Simulation summary

TASK gives an O vacancy near the interface of SiO2 on 4H-SiC(1-100) (3.2 Å into the amorphous SiO2 from interface 2, at a site bonded to 2 Si) (remark: one site in one model; a metastable level in HSE06; not converged with the cell's size; the same calculation in HSE06 missed its lab check) a transition level above valence band of 4H-SiC (+2/+1) of 0.15 eV.